DFT results

NH on α-cristobalite SiO2(101) with 2.4 trimethylsiloxy and 2.4 OH groups per nm², intact molecule, surface coverage 0.61 nm^-2
functional: r2SCAN+rVV10
remark: not checked against measurements; one of several forms of this termination; at best metastable, as a reacted form is lower in r2SCAN+rVV10
Ead (negative values indicate attraction to the surface): -0.44 eV